- monoclinic hafnia (space group P2₁/c), scandium-silicon pair (Sc_Hf–Si_Hf), charge 0, spin 1/2, about C1 symmetry, nucleus: O with 1 Si at 1.73 Å and 1 Hf at 2.21 Å, with the most spin: HSE06 (remark: a lower, rearranged state exists) atomic p spin population ρp (PAW sphere) 0.442 electrons
- the reaction CH3F* → CH3* + F* on Mo/Si-terminated tetragonal MoSi2(110): optB88-vdW//rev-vdW-DF2 (remark: not checked against measurements) reaction energy E_rxn, non-interacting separate adsorbates -1.36 eV
- bare anatase TiO2(101), ordered monolayer of the thiol C6H5F9S (R-SH → RS* + H*, R = 1H,1H,2H,2H-perfluorohexyl, H* on a surface anion), 3.45 molecules per nm², 2 per cell: optB88-vdW on rev-vdW-DF2 geometries (remark: this kind of calculation missed its lab check; such changes were mostly too negative; protons moved, so the layer isn't quite the equation's product) work function shift ΔΦ on coating (vacuum-level step, excluding band bending) -0.55 eV
- theta-TaN (space group P-6m2), Co migration by the vacancy mechanism, path: the lowest for long-range travel within one plane, on Ta's site, paired with a vacancy of Ta: r2SCAN (remark: a rival form or path lies close; not checked against measurements) migration volume ΔVm = ∂Em/∂P 3.8 Å3, biaxial strain sensitivity of the activation energy for migration, (001) plane, tension positive -186 meV/%, smallest signed change in migration barrier per unit tensile strain over all orientations, uniaxial stress along [100] -118 meV/%, upper limit over orientations of the slope of hopping barrier versus tensile strain, uniaxial loading along [100] 37 meV/%
- 3C-silicon carbide (space group F4̄3m), carbon self-interstitial (Cᵢ), spin state with total moment 1 μB for defect charge +1 and 2 μB for defect charge 0: HISS (remark: a lower electronic state was found; the spin is unsure; from an extrapolated curve; such barriers missed their lab check, and real ones can be far lower) classical hole trapping barrier from configuration-coordinate potential energy curves, defect charge 0 before capture 0.75 eV
- reaction Rh(cod)(Cp)* + O* → Rh(cyclo[CH2CH2CHCHCH2CHCHCH])(Cp)* + OH* on Rh(211) precovered with 7.9 O per nm², 1.78 nm² cell, cod: 1,5-cyclooctadiene: r2SCAN+rVV10//rev-vdW-DF2 (remark: the same calculation in rev-vdW-DF2 missed its lab check on clean surfaces' barriers; the surface itself rearranges; the layer rearranges into a higher form than its reference, and a lower one may exist; an adsorbate's ring lies on the surface, and has nearly left its metal; the barrier may be too high, as the path starts above the reactants' lowest state; the slab's lower magnetic state isn't used) barrier height from the separately adsorbed reactants 1.65 eV
- bare Ta(110), O atom (in CO; bonded to C, and to 2 Ta of the surface) of reacted W(CO)6 (split into C5O5W (on Ta) and CO (on Ta)), coverage 0.81 per nm²: r2SCAN+rVV10 (remark: other products may be lower) d(O–C) 1.35 Å, minimum O–Ta bond distance to the substrate 2.16 Å, d_max(O–Ta) to the surface 2.20 Å, height above the topmost non-hydrogen atom of the adsorbate-free surface 1.6 Å
- hydroxylated α-Al₂O₃(0001) surface (15.3 bridging OH nm⁻²), reaction O-SiMe3* + WF6 → O-WF5* + SiMe3F (inhibitor's displacement; following O-H* + SiMe3(NMe2) → O-SiMe3* + HNMe2; the grafted Si is bonded to one O of the surface), periodic surface cell, 1.37 nm²: r2SCAN+rVV10 change in zero-point energy on adsorption, before reaction 0.01 eV
- scandium trialuminide (Al₃Sc) (space group Pm3̄m), L1₂ structure, uniaxial deformation normal to (110) with the transverse lattice parameters held fixed: RPBE (remark: past the first instability in r2SCAN) true tensile stress σ at ε = 24% 12.7 GPa, true tensile stress σ at ε = 27% 13.1 GPa, true tensile stress σ at ε = 30% 13.4 GPa, true tensile stress σ at ε = 33% 13.7 GPa, true tensile stress σ at ε = 36% 13.7 GPa, true tensile stress σ at ε = 39% 13.6 GPa
- gaseous ZrF4(NCMe), name: (acetonitrile)tetrafluorozirconium: CCSD(T)//ωB97X-D3(BJ) (remark: not checked against measurements) vertical ionization energy 13.77 eV, adiabatic ionisation energy to the rearranged cation 11.29 eV, VDE of the rearranged anion 2.97 eV
- hexagonal lanthana, germanium-zirconium pair (Ge_La–Zr_La), charge +2, atom: O with 1 Ge at 1.81 Å, 1 Zr at 2.20 Å and 2 La at 2.55 Å, 1.8 Å from the defect: r2SCAN ground-state partial charge on oxygen from Bader analysis -1.39 e, Bader charge difference Δq of O (defective minus pristine crystal) -0.02 e
- ruthenium (Ru) (space group P6₃/mmc), periodically ordered alloy containing 1 Cr_Ru per 16 Ru lattice sites, Ru₁₅Cr (P6̄m2), uncharged cell: PBEsol lattice constant a_avg expressed for the parent unit cell 2.684 Å, average lattice parameter c referred to the host unit cell 4.237 Å
- (2×1) Si(001) with H termination everywhere else, band of the antisymmetric deformation of SiH3 bonded to Si (2 modes per cell) at the reacting site after the step Si2H6(g) → SiH3* + SiH3* (at the two atoms of one dimer (bare Si and bare C)), supercell cross-section 2.4 nm²: r2SCAN+rVV10 (remark: not checked against measurements; the product may have lower forms) IIR per cell (E ⊥ surface) 10 km/mol
- sphalerite-type cadmium telluride, zinc replacing cadmium (Zn_Cd), lowest-energy configuration for each charge state: r2SCAN (remark: not checked against measurements) relaxation volume of the defect with charge 0 -14.8 Å3, dE_f/dε for biaxial strain in the (001) plane, tension positive, q = 0 24 meV/%, slope of defect formation energy vs. axial tensile strain, uniaxial stress in the [110] direction, q = 0 12 meV/%
- indium dangling bond with two P neighbours and one O neighbour plus an added F atom, near a HfO₂/InP(001) (In-terminated) interface, in the InP layer, 1.0 Å from its lower cation-terminated (001) boundary with HfO₂ (interface 2): HISS (remark: one site in one model; the site was built around H, so may be tight; a lower structure may be missing; not checked against measurements) binding energy with respect to free atomic fluorine for a Fermi level at the InP conduction-band edge (positive means favourable) 4.63 eV
- OH-terminated α-cristobalite SiO₂(101) with 4.9 OH nm⁻² as single silanols, reaction In-O-H* + TiCl4 → In-O-TiCl3* + HCl (next cycle's ligand exchange; following O-H* + InMe3 → O-InMe2* + CH4 and then O-InMe2* + H2O → O-InMe(OH)* + CH4 and then O-InMe(OH)* + H2O → O-In(OH)2* + CH4; the grafted In is bonded to one O and one OH of the surface), slab area 1.63 nm² per cell: HSE06-D3(BJ)//r2SCAN+rVV10 (remark: not checked against measurements; other bonds change too; the starting surface has a lower form) E_rxn (non-interacting reactants to non-interacting products) -0.56 eV, reaction energy from isolated reactants to adsorbed products (before desorption) -0.91 eV, energy change on desorption of the product molecule (adsorbed → gas) 0.35 eV